Calculated properties

Compound, System, Method, Remark, Result
a-GaZnO (Ga:Zn = 2:1), "O atom (bonded to 3 Ga; 2.95 Å from the defect) at interstitial H (charge +1; as a hydroxyl; nearest metals Zn at 2.3 Å, Ga at 2.4 Å, Ga at 2.9 Å, Zn at 3.0 Å and Ga at 3.1 Å)", r²SCAN, such values missed their lab check; a learned potential made the glass; includes a lasting rearrangement of the glass, C_Q(¹⁷O) 6.18 MHz; EFG tensor asymmetry 0.33
a-InGaO (In:Ga = 3:1), "O atom (bonded to 3 In; 3.72 Å from the defect) at an O vacancy (charge +2; the missing O was bonded to 2 In and 2 Ga; nearest metals Ga at 2.2 Å, Ga at 2.3 Å, In at 2.3 Å, In at 2.4 Å and Ga at 3.6 Å)", HSE06 on r2SCAN geometries, such values missed their lab check; a learned potential made the glass, C_Q(¹⁷O) 5.99 MHz
a-GaZnO (Ga:Zn = 1:5), "O atom (bonded to 1 Ga and 2 Zn; 2.68 Å from the defect) at an O vacancy (charge 0; the missing O was bonded to 4 Zn; nearest metals Zn at 1.5 Å, Zn at 1.7 Å, Zn at 2.4 Å, Zn at 2.9 Å and Zn at 3.0 Å)", HSE06 on r2SCAN geometries, such values missed their lab check; a learned potential made the glass; includes a lasting rearrangement of the glass, C_Q(¹⁷O) 5.26 MHz
InGaZnO4 in the amorphous state, "O atom (bonded to 2 In and 1 Ga; 2.58 Å from the defect) at an O vacancy with one H 2.7 Å away (charge -1; as H on metal; the missing O was bonded to 1 In and 3 Zn; the metals nearest to the vacant site are In at 1.4 Å, Zn at 2.2 Å, Zn at 2.4 Å, Zn at 3.0 Å and In at 3.2 Å)", LAK on r2SCAN geometries, "such values missed their lab check; a learned potential made the glass; metals trap two of the electrons, and in HSE06 such forms are almost never as stable as charge +1; includes a lasting rearrangement of the glass", C_Q(¹⁷O) 3.32 MHz
a-GaZnO (Ga:Zn = 5:1), "O atom (bonded to 3 Ga; 3.87 Å from the defect) at an O vacancy (charge +2; the missing O was bonded to 4 Ga; nearest metals Ga at 2.0 Å, Ga at 2.1 Å, Ga at 2.3 Å, Ga at 2.4 Å and Ga at 3.6 Å)", r²SCAN, such values missed their lab check; a learned potential made the glass, C_Q(¹⁷O) 5.78 MHz; EFG tensor asymmetry 0.75
a-InGaZnO (In:Ga:Zn = 10:1:1), "O atom (bonded to 4 In; 3.97 Å from the defect) at interstitial H (charge +1; as a hydroxyl; nearest metals In at 2.8 Å, In at 2.9 Å, In at 2.9 Å, In at 3.0 Å and In at 3.0 Å)", LAK on r2SCAN geometries, "such values missed their lab check; a learned potential made the glass; includes a lasting rearrangement of the glass; the sign means little, as η is near 1", C_Q(¹⁷O) 1.68 MHz
a-InZnO (In:Zn = 2:1), "O atom (bonded to 3 In and 1 Zn; 3.28 Å from the defect) at interstitial H (charge -1; as H on metal; nearest metals In at 1.8 Å, In at 1.9 Å, Zn at 2.9 Å, In at 3.0 Å and In at 3.2 Å)", LAK on r2SCAN geometries, such values missed their lab check; a learned potential made the glass; usually not the lowest form at this charge, C_Q(¹⁷O) 2.41 MHz
In2O3 in the amorphous state, "O atom (bonded to 4 In; 2.76 Å from the defect) at interstitial H (charge -1; as a hydroxyl; nearest metals In at 2.4 Å, In at 2.5 Å, In at 2.7 Å, In at 2.9 Å and In at 2.9 Å)", HSE06 on r2SCAN geometries, "such values missed their lab check; a learned potential made the glass; it may ionize in a larger cell; metals trap two of the electrons, and in HSE06 such forms are almost never as stable as charge +1; includes a lasting rearrangement of the glass", C_Q(¹⁷O) -1.44 MHz
a-GaZnO (Ga:Zn = 1:1), "O atom (bonded to 2 Ga and 1 Zn; 3.04 Å from the defect) at an O vacancy holding one H (charge -1; as H on metal; the missing O was bonded to 2 Ga and 1 Zn; nearest metals Ga at 1.4 Å, Ga at 2.0 Å, Zn at 2.0 Å, Ga at 3.3 Å and Ga at 3.5 Å)", LAK on r2SCAN geometries, such values missed their lab check; a learned potential made the glass; metals trap two of the electrons; includes a lasting rearrangement of the glass, C_Q(¹⁷O) 5.12 MHz
amorphous In-Ga-Zn oxide (In:Ga:Zn = 2:1:2), "O atom (bonded to 3 In and 1 Ga; 3.98 Å from the defect) at interstitial H (charge +1; as a hydroxyl; nearest metals Zn at 2.4 Å, Zn at 2.5 Å, Zn at 2.5 Å, In at 2.6 Å and In at 3.0 Å)", HSE06 on r2SCAN geometries, such values missed their lab check; a learned potential made the glass; includes a lasting rearrangement of the glass, C_Q(¹⁷O) 3.12 MHz
a-InZnO (In:Zn = 1:2), "O atom (bonded to 2 In and 2 Zn; 2.88 Å from the defect) at an O vacancy with one H 3.9 Å away (charge -1; as H on metal; the missing O was bonded to 1 In and 3 Zn; the metals nearest to the vacant site are In at 1.7 Å, Zn at 1.8 Å, In at 2.4 Å, In at 2.5 Å and Zn at 3.2 Å)", HSE06 on r2SCAN geometries, "such values missed their lab check; a learned potential made the glass; it may ionize in a larger cell; metals trap two of the electrons, and in HSE06 such forms are almost never as stable as charge +1; includes a lasting rearrangement of the glass; the sign means little, as η is near 1", C_Q(¹⁷O) 1.50 MHz
amorphous In-Ga-Zn oxide (In:Ga:Zn = 3:1:1), "O atom (bonded to 2 In, 1 Ga and 1 Zn at 1.95 to 2.22 Å), defect-free, quenched sample 8", HSE06 on r2SCAN geometries, such values missed their lab check; a learned potential made the glass, C_Q(¹⁷O) -2.43 MHz